DFT results

crystal & symmetry & method & mean intraband plasma frequency [eV] \\
\hline
Ru$_4$Y$_8$N$_3$ & P4mm & r2SCAN+rVV10, from the Fermi surface & 3.51 \\
Pt$_2$SbTe$_2$ & P6$_3$/mmc & r2SCAN+rVV10, from the Fermi surface & 3.76 \\
Y3Zn11 & Immm & r2SCAN, from the Fermi surface & 4.16 \\
RhZr$_2$ & Fddd & r2SCAN, from the Fermi surface & 2.53 \\